Ag12CuIn3 in P4/mmm was studied in r²SCAN+rVV10 (remark: doubtful), where its near-Fermi-level density of states (DOS, window half-width ≈ 0.4 eV) equals 0.296 states/eV per atom.
Within AM05, the point defect Co_Zn (4-fold site) in GaZn3Au4Sr2 in C222 (1 in every 9 substituted) is found to have a near-Fermi-level density of states (DOS, window half-width ≈ 0.4 eV) of 0.502 states/eV per atom, a spin polarization near EF of -16.05 %, a net spin magnetic moment per cell of 1.28 μ_B and a largest on-site spin moment of 1.511 μ_B.
Within HSE06, the point defect Zr_Al^0 (14-fold site) in Al8Fe4Zr in C2/m (relative to the pure elements, supercell of 26 atoms) (remark: doubtful: it includes the strain energy of another functional's geometry) is found to have a ΔEf of 0.54 eV.
Within HSE06, the (100) surface of BaAgBiS3 in P21/m (8.2 Å film) is found to have an E_surf of 0.42 J/m^2.
Cr2WPt in Ama2 was studied in PBEsol, where its mean separation ⟨d⟩ between tungsten and its 14 closest neighbors equals 2.771 Å.
Within TM, a neutral O vacancy (site 6 of 7) in K2Cu3Ge5O14 in P-1 (48-atom cell, from the pure elements) (remark: doubtful: it includes the strain energy of another functional's geometry) is found to have a ΔEf of 3.02 eV.
The (010) surface of Nb5Al in Cmmm (13.6 Å film) was studied in r²SCAN+SOC (remark: doubtful: it includes the strain energy of another functional's geometry), where its E_surf equals 2.54 J/m^2.
The point defect Ag_Pd in NiPdSr2As4 in Pm (1 in every 4 substituted) was studied in PBEsol (remark: doubtful: the average over energy may be far from the value at the Fermi level itself, and can even change the other way), where its near-Fermi-level density of states (DOS, window half-width ≈ 0.4 eV) equals 0.414 states/eV per atom.